Relaxed structures from a DFT study of La on Zr's site next to interstitial H in ZrSiO4 (I41/amd)

They can include metastable forms and reference structures, such as a clean host or a free molecule. Learned potentials proposed many of the starting structures, and made any amorphous part.

A periodic cell (HLaO120Si30Zr29, charge +2, net moment 2 μB), relaxed in HSE06:
181
Lattice="-9.9233 3.3078 -8.9489 3.3078 9.9233 8.9489 9.9233 -3.3078 -8.9489" pbc="T T T"
O 0.005 1.112 -16.02
O 1.268 3.33 -14.398
O 1.214 -0.019 -13.838
Zr 3.297 -0.012 -13.423
Si 0.041 3.313 -13.347
O 3.356 2.086 -12.98
O -3.342 2.085 -12.94
O 0.028 2.081 -12.301
O 0.064 4.521 -12.271
Si -3.314 3.309 -11.878
Si 3.332 3.3 -11.906
O 4.528 -0.054 -11.517
O 2.088 0.008 -11.521
O 2.103 6.611 -11.502
O -4.524 3.299 -10.816
O -2.084 3.333 -10.837
O 2.126 3.27 -10.824
O 4.543 3.313 -10.834
Si 3.304 -0.084 -10.47
Zr -6.611 3.298 -10.459
Zr 0.013 3.301 -10.41
Si 3.32 6.623 -10.438
O 6.574 -1.199 -10.068
O -0.027 1.208 -10.011
O 0.01 5.404 -9.991
O -3.303 1.233 -9.386
O 3.348 1.171 -9.39
O -3.325 5.419 -9.37
O 3.32 5.402 -9.369
O 3.319 7.831 -9.361
Si 6.467 0.046 -9.064
Zr -3.306 3.353 -8.953
Zr 3.329 3.349 -8.937
Si 0.01 6.627 -8.937
O -5.395 3.297 -8.521
O -1.216 3.303 -8.521
O 1.224 3.289 -8.532
O 5.418 3.284 -8.525
O -7.821 3.452 -8.515
O 5.046 0.257 -8.273
O 1.154 -0.005 -7.874
O -1.206 6.629 -7.872
O 1.224 6.623 -7.871
O 5.398 6.603 -7.871
O 7.409 -0.035 -7.779
Si 0.006 3.299 -7.46
Si 6.64 3.286 -7.457
Zr -3.272 6.645 -7.452
Zr 3.303 6.604 -7.457
Zr 3.151 -0.037 -7.436
Si -6.596 3.306 -7.445
O 3.27 2.075 -7.063
O 3.325 4.507 -7.054
O -3.333 2.146 -7.047
O -3.318 4.564 -7.047
O 3.311 8.641 -7.023
O 0.001 2.078 -6.392
O 6.622 2.081 -6.36
O -6.585 4.521 -6.36
O 0.01 4.519 -6.399
O 6.643 4.51 -6.389
O -0.001 8.73 -6.398
O 6.558 -2.069 -6.345
Si 3.306 3.285 -5.99
Si -3.319 3.362 -5.973
Zr 0.012 6.621 -5.985
Zr 6.566 6.596 -5.98
Si 3.305 9.868 -5.965
Zr -6.57 6.604 -5.888
Zr 6.609 0.005 -5.8
O 4.511 -0.014 -5.614
O -2.082 6.64 -5.553
O 2.073 -0.027 -5.537
O -4.512 6.645 -5.542
O 2.094 6.594 -5.549
O 4.523 6.583 -5.547
O 8.636 0.044 -5.334
O -4.53 3.323 -4.902
O -2.096 3.326 -4.926
O 2.097 3.301 -4.919
O 4.521 3.291 -4.914
O -2.108 9.921 -4.882
O 2.088 9.918 -4.888
O 8.688 3.226 -4.817
Si 3.317 -0.015 -4.494
Zr 0.007 3.297 -4.512
Zr 6.599 3.315 -4.458
Si -3.291 6.638 -4.477
Si 3.304 6.601 -4.476
Zr -0.012 9.911 -4.474
O 0.012 1.2 -4.06
O 0.001 5.394 -4.088
O 6.625 5.395 -4.073
O 0.008 7.835 -4.108
O 6.631 7.813 -4.074
O 6.541 1.224 -3.992
O -6.58 7.827 -4.031
O -3.33 1.217 -3.414
O 3.327 1.203 -3.435
O -3.307 5.415 -3.425
O 3.307 5.389 -3.402
O 9.938 5.389 -3.402
O -3.313 7.847 -3.399
O 3.324 7.823 -3.413
Zr -3.292 3.321 -3.039
Zr 3.311 3.301 -3.035
Si 0.005 6.621 -3.045
Si 6.62 6.602 -2.99
Zr -3.312 9.925 -2.981
Zr 3.292 9.918 -2.988
Zr 9.928 3.294 -2.926
O -1.212 3.285 -2.651
O 1.24 3.28 -2.618
O 5.401 3.359 -2.571
O -5.394 9.934 -2.567
O 1.206 9.892 -2.555
O 7.834 3.312 -2.546
O -1.224 9.894 -2.549
O -1.216 6.672 -1.978
O 1.223 6.652 -1.976
O 1.224 -0.03 -1.915
O 5.397 6.592 -1.926
O 7.827 6.608 -1.91
Si 0.001 3.283 -1.581
Si 6.615 3.325 -1.493
Zr -3.302 6.647 -1.507
Zr 3.32 6.624 -1.509
Zr 9.913 6.622 -1.487
Si -0.007 9.913 -1.483
O -3.242 4.55 -1.155
O 3.451 2.082 -1.141
O 3.282 4.528 -1.058
O 9.923 4.534 -1.06
O -3.304 8.723 -1.065
O 3.301 8.703 -1.087
O -3.33 11.157 -1.063
O -0.034 2.047 -0.552
O -0.019 4.588 -0.615
O 6.622 4.532 -0.414
O -0.009 8.716 -0.364
O 6.495 8.662 -0.432
Zr -0.001 6.611 -0.164
Si 3.479 3.283 -0.079
Zr 6.598 6.599 0.002
Zr 13.198 6.604 -0.004
Si -3.31 9.938 0.005
Si 3.256 9.909 -0.012
O -2.077 6.61 0.394
O 4.5 6.592 0.421
O 2.068 6.668 0.373
O 8.692 6.668 0.421
O 11.116 6.655 0.419
H 1.99 2.009 0.848
O 2.189 2.967 0.951
O 4.568 3.362 1.085
O 2.053 9.898 1.07
O -2.099 9.972 1.081
La -0.178 3.414 1.494
Si 3.265 6.597 1.475
Si 9.903 6.655 1.501
Zr -0.001 10.071 1.458
O 0.05 5.786 1.813
O 6.622 5.412 1.909
O 6.6 7.834 1.917
O -0.265 8.147 2.275
O 3.209 5.346 2.516
O 3.272 7.802 2.564
O -3.328 12.008 2.561
Si 6.606 6.615 2.99
Zr 3.279 9.912 3.002
Si -0.039 6.735 3.09
O -1.191 9.877 3.405
O 1.234 10.012 3.41
O 5.377 6.606 4.044
O 1.205 6.66 4.099
Zr 3.301 6.615 4.485
Si 0.05 9.915 4.496
O 3.294 8.699 4.887
O 6.647 8.701 5.532
Si 3.309 9.913 5.969
O 2.079 9.895 7.027

A periodic cell (HLaO120Si30Zr29), relaxed in HSE06:
181
Lattice="-9.9233 3.3078 -8.9489 3.3078 9.9233 8.9489 9.9233 -3.3078 -8.9489" pbc="T T T"
O 0.03 1.033 -16.013
O 1.23 3.652 -14.23
O 1.212 -0.048 -13.833
Zr 3.298 -0.013 -13.418
Si -0.151 3.336 -13.294
O -3.375 2.086 -12.987
O 3.304 2.107 -13.03
O 0.028 2.08 -12.329
O -0.132 4.55 -12.251
Si -3.333 3.307 -11.924
Si 3.312 3.312 -11.937
O 2.074 0.003 -11.528
O 4.498 0.007 -11.517
O 2.099 6.599 -11.527
O -2.105 3.282 -10.859
O 2.082 3.333 -10.881
O 4.522 3.282 -10.858
O -4.537 3.325 -10.839
Si 3.279 -0.002 -10.446
Zr -6.626 3.304 -10.436
Zr -0.007 3.309 -10.394
Si 3.312 6.603 -10.449
O 6.558 -1.205 -10.034
O -0.01 1.212 -10.017
O 6.56 1.219 -10.039
O 0.023 5.411 -9.997
O -3.322 1.233 -9.377
O 3.246 1.218 -9.383
O -3.253 5.404 -9.379
O 3.32 5.379 -9.386
O 3.307 7.811 -9.374
Si 6.478 0.008 -8.962
Zr -3.319 3.323 -8.952
Zr 3.312 3.291 -8.956
Zr 3.307 9.892 -8.965
Si 0.041 6.631 -8.943
O -7.827 3.287 -8.542
O -5.401 3.319 -8.518
O -1.215 3.312 -8.526
O 1.214 3.307 -8.529
O 5.396 3.297 -8.529
O 1.176 -0.014 -7.871
O 5.247 0.005 -7.916
O -5.259 6.605 -7.9
O -1.169 6.636 -7.87
O 1.248 6.616 -7.871
O 5.406 6.606 -7.878
O 7.612 0.007 -7.837
Zr 3.24 -0.007 -7.455
Si -6.623 3.302 -7.456
Si 0.001 3.312 -7.453
Si 6.615 3.307 -7.458
Zr -3.218 6.626 -7.467
Zr 3.328 6.566 -7.463
O -3.325 2.125 -7.049
O 3.293 2.076 -7.042
O -3.295 4.546 -7.042
O 3.322 4.493 -7.05
O 3.303 8.577 -7.007
O 6.593 -2.096 -6.373
O -0.002 2.094 -6.388
O 6.603 2.101 -6.373
O -6.615 4.516 -6.373
O 0.005 4.529 -6.388
O 6.622 4.524 -6.388
O 0.018 8.711 -6.391
Zr 6.539 0.001 -5.964
Si -3.314 3.332 -5.97
Si 3.311 3.287 -5.969
Zr -6.445 6.596 -5.978
Zr 0.045 6.624 -5.957
Zr 6.618 6.611 -5.964
Si 3.307 9.801 -5.959
O -4.451 6.613 -5.552
O 2.056 -0.012 -5.533
O 4.481 0.003 -5.545
O -2.04 6.628 -5.538
O 2.109 6.566 -5.531
O 4.541 6.567 -5.534
O 8.601 -0.04 -5.404
O -4.529 3.328 -4.894
O -2.098 3.315 -4.911
O 2.095 3.302 -4.908
O 4.522 3.297 -4.889
O 8.71 3.369 -4.878
O -2.09 9.918 -4.891
O 2.094 9.88 -4.882
Si 3.276 -0.004 -4.466
Zr 0 3.311 -4.493
Zr 6.612 3.31 -4.471
Si -3.245 6.624 -4.464
Si 3.326 6.585 -4.466
Zr -0.002 9.928 -4.475
O -0.005 1.211 -4.057
O 0.009 5.407 -4.053
O 6.621 5.398 -4.055
O -6.536 7.841 -4.056
O 0.021 7.839 -4.068
O 6.577 1.224 -4.038
O 6.607 7.829 -4.05
O -3.317 1.227 -3.39
O 3.286 1.21 -3.395
O -3.28 5.407 -3.403
O 3.316 5.382 -3.382
O 9.933 5.407 -3.422
O -3.301 7.84 -3.402
O 3.326 7.81 -3.402
Zr -3.317 3.316 -2.993
Zr 3.309 3.298 -2.983
Zr 9.915 3.335 -2.957
Si 0.009 6.628 -2.987
Si 6.615 6.611 -2.98
Zr -3.298 9.927 -2.979
Zr 3.299 9.895 -2.982
O -1.232 3.306 -2.627
O 1.224 3.306 -2.626
O 5.408 3.315 -2.555
O 7.839 3.324 -2.569
O -5.394 9.935 -2.57
O -1.218 9.914 -2.564
O 1.212 9.939 -2.564
O 1.217 -0.053 -1.93
O 5.402 6.602 -1.905
O 7.834 6.616 -1.912
O -1.22 6.666 -1.931
O 1.23 6.659 -1.923
Si -0.004 3.305 -1.571
Si 6.632 3.317 -1.493
Zr -3.305 6.62 -1.491
Zr 3.309 6.602 -1.486
Zr 9.924 6.634 -1.492
Si -0.004 9.934 -1.493
O 3.337 2.089 -1.066
O 3.337 4.513 -1.058
O 9.941 4.533 -1.075
O -3.319 8.71 -1.076
O 3.295 8.703 -1.076
O -3.295 11.137 -1.073
O -0.001 2.015 -0.603
O -0.004 4.594 -0.602
O 6.658 4.532 -0.422
O -0.001 8.725 -0.417
O 6.566 8.7 -0.435
Si 3.413 3.299 0.012
Zr -0.001 6.641 -0.023
Zr 6.617 6.619 -0.002
Si -3.305 9.922 -0.002
Si 3.28 9.918 -0.004
O -2.102 6.633 0.404
O 2.095 6.611 0.415
O 4.524 6.607 0.427
O 8.707 6.625 0.419
O 11.135 6.625 0.411
O -2.095 9.93 1.072
O 2.07 9.937 1.07
O 2.301 3.294 1.173
La -0.033 3.301 1.447
Si 3.304 6.607 1.494
Si 9.924 6.623 1.491
Zr -0.012 9.974 1.487
O 6.634 5.4 1.912
O -0.034 5.585 1.862
O 6.604 7.828 1.909
O 0.028 7.966 1.965
O 3.329 5.393 2.576
O 3.283 7.822 2.569
O -3.319 12.013 2.568
Si 6.625 6.616 2.981
Si -0.016 6.725 2.984
Zr 3.279 9.927 2.984
O -1.228 9.97 3.413
O 1.21 9.979 3.41
H 1.355 4.624 3.76
O 1.212 6.497 4.047
O 5.408 6.622 4.053
Zr 3.343 6.633 4.479
Si -0.008 9.949 4.475
O 3.28 8.705 4.879
O 6.613 8.702 5.55
Si 3.298 9.917 5.962
O 2.076 9.883 7.023

A periodic cell (HLaO120Si30Zr29, charge -2), relaxed in HSE06:
181
Lattice="-9.9233 3.3078 -8.9489 3.3078 9.9233 8.9489 9.9233 -3.3078 -8.9489" pbc="T T T"
O -0.015 1.026 -16.021
O 1.306 3.307 -14.308
O 1.22 -0.035 -13.827
Zr 3.328 -0.005 -13.408
Si 0.006 3.305 -13.368
O -3.346 2.084 -12.985
O 3.366 2.077 -12.961
O -0.004 2.082 -12.295
O -0.004 4.529 -12.296
Si -3.318 3.308 -11.926
Si 3.325 3.305 -11.91
O 2.094 -0.007 -11.518
O 4.534 -0.02 -11.505
O 2.098 6.608 -11.514
O -2.098 3.304 -10.858
O 2.098 3.304 -10.854
O -4.529 3.313 -10.846
O 4.533 3.3 -10.831
Si 3.31 -0.011 -10.446
Zr -6.625 3.318 -10.437
Zr -0.002 3.305 -10.427
Si 3.314 6.608 -10.443
O 6.595 -1.215 -10.022
O 0.001 1.207 -10.009
O 6.587 1.219 -10.024
O 0.011 5.397 -10.007
O -3.315 1.239 -9.381
O 3.274 1.21 -9.381
O -3.247 5.397 -9.387
O 3.315 5.379 -9.386
O 3.318 7.809 -9.363
Zr -3.311 3.326 -8.951
Zr 3.312 3.288 -8.951
Si 6.527 0.001 -8.95
Si 0.016 6.618 -8.949
O -7.828 3.335 -8.535
O -5.399 3.312 -8.519
O -1.213 3.304 -8.53
O 1.218 3.303 -8.525
O 5.393 3.3 -8.518
O 1.196 -0.015 -7.872
O 5.278 -0.005 -7.922
O -1.19 6.625 -7.871
O 1.232 6.61 -7.882
O 5.405 6.602 -7.876
O 7.648 0.006 -7.811
Zr 3.275 -0.01 -7.457
Si 0.001 3.305 -7.453
Si 6.611 3.317 -7.451
Zr -3.272 6.623 -7.462
Zr 3.317 6.576 -7.468
Si -6.619 3.315 -7.45
O 3.334 4.498 -7.057
O -3.311 2.119 -7.045
O 3.317 2.075 -7.049
O -3.294 4.536 -7.038
O 3.313 8.568 -6.98
O 6.607 -2.105 -6.375
O -0.003 2.084 -6.393
O 6.609 2.107 -6.372
O -0.002 4.528 -6.395
O 6.62 4.532 -6.379
O -0.001 8.703 -6.389
O -6.575 4.502 -6.345
Zr 6.617 0.002 -5.957
Si -3.31 3.324 -5.963
Si 3.325 3.29 -5.979
Zr 0.02 6.613 -5.962
Zr 6.616 6.619 -5.964
Si 3.314 9.81 -5.953
Zr -6.561 6.609 -5.906
O 2.083 -0.005 -5.543
O 4.516 -0.007 -5.548
O -4.485 6.608 -5.546
O -2.063 6.637 -5.531
O 2.099 6.563 -5.542
O 4.539 6.566 -5.533
O 8.65 -0.003 -5.394
O -4.513 3.306 -4.882
O -2.091 3.316 -4.904
O 2.104 3.3 -4.938
O 4.533 3.302 -4.896
O 8.712 3.34 -4.883
O -2.091 9.917 -4.893
O 2.099 9.881 -4.875
Si 3.304 -0.006 -4.477
Zr -0.002 3.307 -4.464
Zr 6.625 3.307 -4.467
Si -3.28 6.623 -4.466
Si 3.315 6.593 -4.474
Zr 0.005 9.927 -4.477
O -0.017 1.186 -4.069
O -0.016 5.429 -4.067
O 6.63 5.4 -4.051
O 6.605 7.828 -4.055
O 0.039 7.85 -4.077
O 6.581 1.224 -4.037
O -6.555 7.842 -4.012
O -3.291 1.223 -3.387
O 3.306 1.21 -3.408
O -3.279 5.41 -3.393
O 3.311 5.386 -3.396
O 9.885 5.407 -3.418
O -3.334 7.845 -3.407
O 3.315 7.813 -3.407
Zr -3.222 3.312 -2.964
Zr 3.308 3.301 -3
Zr 9.929 3.31 -2.981
Si -0.006 6.642 -2.994
Si 6.616 6.615 -2.981
Zr -3.308 9.927 -2.982
Zr 3.312 9.916 -2.978
O 1.219 3.306 -2.731
O -1.155 3.307 -2.611
O 5.424 3.319 -2.568
O 7.847 3.301 -2.576
O -5.394 9.937 -2.565
O -1.218 9.924 -2.566
O 1.215 9.936 -2.562
O -1.248 6.762 -1.967
O 1.213 -0.023 -1.931
O 1.216 6.633 -1.929
O 5.399 6.609 -1.912
O 7.831 6.63 -1.912
Si 0.143 3.308 -1.46
Si 6.639 3.313 -1.497
Zr -3.297 6.621 -1.489
Zr 3.301 6.598 -1.493
Zr 9.927 6.618 -1.499
Si -0.002 9.935 -1.493
O 3.382 2.085 -1.087
O 3.379 4.526 -1.083
O 9.915 4.517 -1.083
O -3.325 8.721 -1.079
O 3.299 8.699 -1.073
O -3.306 11.148 -1.069
O -0.285 1.92 -0.631
H 1.395 3.311 -0.58
O -0.29 4.695 -0.631
O 6.68 4.537 -0.44
O 0.004 8.732 -0.416
O 6.577 8.695 -0.428
Si 3.38 3.304 -0.004
Zr -0.031 6.613 -0.024
Zr 6.612 6.614 -0.003
Zr 13.197 6.618 -0.022
Si -3.309 9.929 -0.001
Si 3.294 9.913 0.002
O 2.095 6.584 0.408
O 4.523 6.61 0.422
O 8.693 6.629 0.423
O 11.11 6.564 0.404
O -2.117 6.672 0.408
O 4.684 3.31 0.982
O -2.095 9.938 1.069
O 2.08 9.933 1.071
O 2.374 3.294 1.252
La 0.055 3.307 1.427
Si 3.303 6.604 1.491
Si 9.912 6.61 1.49
Zr -0.006 9.964 1.483
O 6.625 5.404 1.911
O -0.005 5.589 1.873
O 6.604 7.827 1.912
O -0.01 7.971 1.966
O 3.285 7.834 2.547
O 3.345 5.415 2.596
O -3.325 12.008 2.557
Si 6.618 6.615 2.984
Si 0.001 6.729 2.99
Zr 3.294 9.923 2.986
O -1.228 9.986 3.412
O 1.212 9.958 3.412
O 5.406 6.629 4.058
O 1.216 6.656 4.067
Zr 3.313 6.614 4.472
Si -0.008 9.945 4.476
O 3.328 8.691 4.866
O 6.62 8.705 5.548
Si 3.296 9.896 5.955
O 2.056 9.78 6.982

A periodic cell (HLaO120Si30Zr29, charge +2, net moment 2 μB), relaxed in DD-r2SCAN (25.7% exact exchange):
181
Lattice="-9.8774 3.2925 -8.9279 3.2925 9.8774 8.9279 9.8774 -3.2925 -8.9279" pbc="T T T"
O 0.017 1.107 -15.974
O 1.266 3.321 -14.355
O 1.212 -0.018 -13.806
Zr 3.283 -0.009 -13.385
Si 0.045 3.301 -13.31
O -3.324 2.079 -12.899
O 3.343 2.079 -12.944
O 0.031 2.074 -12.272
O 0.067 4.507 -12.243
Si 3.319 3.288 -11.876
Si -3.296 3.299 -11.846
O 2.079 0.017 -11.483
O 4.51 -0.04 -11.477
O 2.097 6.583 -11.464
O -4.502 3.289 -10.791
O -2.07 3.324 -10.814
O 2.116 3.26 -10.804
O 4.527 3.295 -10.812
Si 3.29 -0.061 -10.435
Zr -6.579 3.285 -10.432
Zr 0.018 3.289 -10.382
Si 3.311 6.59 -10.409
O 6.548 -1.192 -10.04
O -0.03 1.207 -9.976
O 0.015 5.382 -9.958
O -3.285 1.234 -9.363
O 3.343 1.171 -9.354
O -3.307 5.4 -9.35
O 3.312 5.372 -9.349
O 3.312 7.794 -9.339
Si 6.463 0.046 -9.046
Zr -3.287 3.344 -8.929
Zr 3.317 3.321 -8.914
Si 0.017 6.6 -8.911
O -5.366 3.284 -8.493
O -1.209 3.293 -8.493
O 1.223 3.273 -8.503
O 5.399 3.269 -8.497
O -7.781 3.432 -8.49
O 5.052 0.262 -8.233
O 1.144 -0.004 -7.855
O -1.195 6.602 -7.854
O 1.227 6.595 -7.854
O 5.38 6.574 -7.853
O 7.378 -0.041 -7.758
Zr 3.129 -0.028 -7.418
Si -6.563 3.292 -7.425
Si 0.009 3.286 -7.439
Si 6.616 3.273 -7.437
Zr -3.251 6.621 -7.432
Zr 3.298 6.57 -7.435
O -3.312 2.146 -7.025
O 3.259 2.064 -7.032
O 3.315 4.485 -7.031
O -3.301 4.553 -7.023
O 3.299 8.601 -6.997
O -0.001 2.069 -6.379
O 0.015 4.502 -6.386
O 6.622 4.491 -6.375
O 0.004 8.692 -6.385
O 6.529 -2.055 -6.33
O 6.596 2.07 -6.348
O -6.553 4.504 -6.35
Si 3.295 3.274 -5.97
Si -3.302 3.355 -5.957
Zr 0.019 6.594 -5.969
Zr 6.556 6.572 -5.959
Zr -6.535 6.575 -5.873
Si 3.295 9.822 -5.947
Zr 6.58 0.008 -5.778
O 4.49 -0.01 -5.597
O 2.06 -0.023 -5.517
O -4.486 6.62 -5.522
O -2.065 6.614 -5.532
O 2.09 6.563 -5.527
O 4.512 6.552 -5.524
O 8.6 0.05 -5.311
O -4.508 3.313 -4.894
O -2.083 3.316 -4.918
O 2.09 3.289 -4.908
O 4.506 3.28 -4.903
O -2.092 9.88 -4.872
O 2.081 9.877 -4.879
O 8.651 3.207 -4.809
Si 3.301 -0.011 -4.483
Zr 0.009 3.283 -4.499
Si -3.27 6.611 -4.464
Si 3.298 6.573 -4.463
Zr -0.007 9.869 -4.459
Zr 6.57 3.306 -4.444
O 0.005 5.369 -4.071
O 6.603 5.374 -4.052
O 0.013 7.802 -4.092
O 6.599 7.786 -4.051
O 0.007 1.196 -4.044
O 6.511 1.224 -3.973
O -6.543 7.795 -4.015
O -3.312 1.215 -3.407
O 3.314 1.202 -3.43
O -3.287 5.393 -3.42
O 3.297 5.367 -3.394
O 9.881 5.367 -3.4
O -3.294 7.815 -3.394
O 3.314 7.791 -3.407
Zr -3.277 3.307 -3.033
Zr 3.299 3.289 -3.023
Si 0.009 6.593 -3.038
Si 6.593 6.579 -2.978
Zr -3.291 9.884 -2.972
Zr 3.282 9.875 -2.976
Zr 9.887 3.284 -2.909
O -1.206 3.27 -2.638
O 1.238 3.264 -2.605
O 5.379 3.351 -2.555
O -5.363 9.889 -2.554
O 7.802 3.301 -2.533
O 1.204 9.849 -2.539
O -1.215 9.851 -2.532
O -1.207 6.646 -1.978
O 1.222 6.625 -1.976
O 1.221 -0.028 -1.915
O 5.375 6.566 -1.92
O 7.795 6.586 -1.905
Si 0.003 3.266 -1.576
Si 6.589 3.317 -1.487
Zr -3.285 6.621 -1.502
Zr 3.31 6.597 -1.504
Zr 9.871 6.593 -1.485
Si -0.004 9.871 -1.473
O 3.439 2.075 -1.129
O -3.217 4.534 -1.144
O -3.285 8.683 -1.056
O 3.287 8.665 -1.076
O -3.312 11.108 -1.055
O 3.267 4.512 -1.045
O 9.884 4.517 -1.048
O -0.03 2.036 -0.553
O -0.016 4.566 -0.618
O 6.598 4.519 -0.414
O 6.477 8.634 -0.429
O -0.008 8.68 -0.36
Zr 0.005 6.582 -0.169
Si 3.466 3.272 -0.074
Zr 6.573 6.578 0.005
Zr 13.142 6.57 0
Si -3.292 9.894 0.006
Si 3.236 9.866 -0.008
O -2.057 6.58 0.403
O 2.061 6.645 0.377
O 4.484 6.566 0.429
O 8.656 6.643 0.428
O 11.071 6.63 0.427
H 1.978 2.006 0.85
O 2.185 2.957 0.951
O 4.552 3.351 1.081
O -2.083 9.926 1.07
O 2.039 9.853 1.068
La -0.172 3.397 1.494
Si 3.252 6.57 1.473
Si 9.862 6.628 1.501
Zr -0.007 10.038 1.464
O 0.067 5.759 1.81
O 6.598 5.392 1.912
O 6.575 7.805 1.92
O -0.254 8.073 2.251
O 3.194 5.323 2.505
O 3.257 7.769 2.557
O -3.309 11.954 2.553
Si 6.582 6.591 2.985
Zr 3.258 9.867 2.999
Si -0.028 6.675 3.096
O -1.189 9.839 3.391
O 1.218 9.955 3.406
O 5.357 6.58 4.031
O 1.208 6.626 4.094
Zr 3.295 6.585 4.479
Si 0.027 9.877 4.481
O 3.28 8.659 4.883
O 6.619 8.664 5.515
Si 3.294 9.868 5.958
O 2.071 9.846 7.01

A periodic cell (HLaO120Si30Zr29), relaxed in DD-r2SCAN (25.7% exact exchange):
181
Lattice="-9.8774 3.2925 -8.9279 3.2925 9.8774 8.9279 9.8774 -3.2925 -8.9279" pbc="T T T"
O 0.031 1.026 -15.969
O 1.228 3.629 -14.195
O 1.207 -0.053 -13.804
Zr 3.282 -0.014 -13.386
Si -0.147 3.318 -13.263
O -3.361 2.075 -12.951
O 3.286 2.095 -12.993
O 0.031 2.068 -12.305
O -0.128 4.529 -12.23
Si -3.319 3.291 -11.896
Si 3.296 3.296 -11.908
O 2.062 0.002 -11.495
O 4.477 0.007 -11.484
O 2.087 6.567 -11.493
O 2.07 3.317 -10.86
O -4.518 3.31 -10.818
O -2.094 3.266 -10.84
O 4.501 3.265 -10.838
Si 3.262 -0.003 -10.421
Zr -6.597 3.288 -10.412
Zr -0.007 3.294 -10.369
Si 3.296 6.571 -10.423
O 6.525 -1.201 -10.006
O -0.011 1.207 -9.988
O 6.528 1.215 -10.01
O 0.021 5.384 -9.969
O -3.308 1.229 -9.359
O 3.229 1.212 -9.365
O -3.238 5.377 -9.361
O 3.305 5.351 -9.368
O 3.291 7.774 -9.356
Si 6.445 0.008 -8.941
Zr -3.304 3.308 -8.931
Zr 3.296 3.274 -8.934
Si 0.04 6.599 -8.922
Zr 3.291 9.844 -8.942
O -7.793 3.27 -8.516
O -5.376 3.304 -8.492
O -1.212 3.296 -8.501
O 1.208 3.292 -8.504
O 5.37 3.28 -8.503
O 1.169 -0.015 -7.857
O 5.22 0.005 -7.902
O -1.164 6.605 -7.856
O 1.243 6.583 -7.857
O 5.379 6.575 -7.864
O 7.574 0.006 -7.823
Zr 3.222 -0.008 -7.436
Si -6.594 3.286 -7.438
Si 0 3.296 -7.435
Si 6.584 3.291 -7.44
Zr 3.312 6.532 -7.444
Zr -3.204 6.595 -7.448
O -3.311 2.115 -7.027
O 3.277 2.063 -7.02
O -3.281 4.526 -7.019
O 3.306 4.471 -7.028
O 3.285 8.535 -6.985
O 6.561 -2.085 -6.362
O -0.003 2.083 -6.377
O 6.572 2.09 -6.362
O -6.588 4.495 -6.363
O 0.004 4.509 -6.377
O 6.59 4.504 -6.377
O 0.017 8.669 -6.381
Zr 6.508 0.001 -5.95
Si -3.3 3.317 -5.955
Si 3.295 3.27 -5.954
Zr -6.42 6.564 -5.964
Zr 0.044 6.592 -5.943
Zr 6.586 6.579 -5.949
Si 3.291 9.753 -5.943
O 2.043 -0.014 -5.514
O 4.459 0.002 -5.528
O 2.097 6.533 -5.513
O 4.52 6.535 -5.516
O -4.433 6.582 -5.534
O -2.031 6.598 -5.52
O 8.56 -0.04 -5.385
O -4.511 3.313 -4.887
O -2.088 3.3 -4.904
O 2.082 3.286 -4.901
O 4.501 3.28 -4.882
O 8.668 3.354 -4.87
O 2.082 9.833 -4.874
O -2.081 9.871 -4.884
Si 3.259 -0.005 -4.456
Zr -0.002 3.295 -4.482
Zr 6.581 3.294 -4.46
Si -3.232 6.593 -4.453
Si 3.309 6.553 -4.455
Zr -0.003 9.881 -4.464
O 0.021 7.803 -4.053
O -0.006 1.207 -4.041
O 6.545 1.218 -4.023
O 0.007 5.38 -4.037
O 6.589 5.372 -4.039
O -6.508 7.805 -4.04
O 6.576 7.793 -4.034
O -3.303 1.223 -3.387
O 3.269 1.204 -3.392
O -3.266 5.381 -3.4
O 3.299 5.355 -3.378
O 9.886 5.381 -3.418
O -3.287 7.804 -3.399
O 3.309 7.773 -3.399
Zr -3.303 3.3 -2.985
Zr 3.293 3.282 -2.975
Si 0.008 6.598 -2.979
Si 6.583 6.579 -2.972
Zr 3.283 9.848 -2.974
Zr -3.284 9.881 -2.972
Zr 9.869 3.32 -2.95
O -1.229 3.291 -2.615
O 1.219 3.29 -2.614
O 7.803 3.308 -2.557
O -5.369 9.889 -2.558
O -1.214 9.867 -2.553
O 1.206 9.893 -2.552
O 5.382 3.299 -2.543
O 1.211 -0.055 -1.93
O -1.216 6.637 -1.93
O 1.224 6.629 -1.922
O 5.375 6.57 -1.905
O 7.797 6.584 -1.912
Si -0.005 3.289 -1.567
Si 6.601 3.301 -1.489
Zr -3.29 6.588 -1.487
Zr 3.293 6.57 -1.482
Zr 9.877 6.603 -1.487
Si -0.005 9.889 -1.488
O 3.321 2.078 -1.059
O 3.322 4.493 -1.051
O 9.895 4.512 -1.066
O -3.305 8.668 -1.068
O 3.278 8.661 -1.068
O -3.281 11.086 -1.065
O -0.001 2.003 -0.607
O -0.006 4.574 -0.606
O 6.627 4.511 -0.426
O -0.002 8.685 -0.42
O 6.534 8.658 -0.438
Si 3.397 3.283 0.012
Zr -0.002 6.611 -0.021
Zr 6.585 6.588 -0.001
Si -3.291 9.876 -0.001
Si 3.263 9.872 -0.003
O -2.092 6.601 0.409
O 2.083 6.58 0.42
O 4.503 6.575 0.433
O 8.665 6.593 0.424
O 11.083 6.595 0.416
O 4.642 3.281 1.042
O -2.085 9.883 1.065
O 2.058 9.891 1.063
O 2.289 3.279 1.163
La -0.034 3.285 1.445
Si 3.287 6.575 1.491
Si 9.877 6.591 1.488
Zr -0.014 9.93 1.484
O 6.601 5.374 1.914
O -0.031 5.559 1.867
O 6.572 7.792 1.91
O 0.026 7.93 1.966
O 3.308 5.366 2.567
O 3.267 7.786 2.558
O -3.304 11.955 2.557
Si 6.593 6.585 2.975
Si -0.016 6.696 2.98
Zr 3.262 9.881 2.977
O -1.225 9.924 3.41
O 1.204 9.935 3.407
H 1.353 4.597 3.743
O 1.207 6.475 4.036
O 5.381 6.591 4.039
Zr 3.326 6.602 4.47
Si -0.009 9.904 4.465
O 3.263 8.664 4.873
O 6.582 8.66 5.532
Si 3.281 9.871 5.949
O 2.064 9.836 7.002
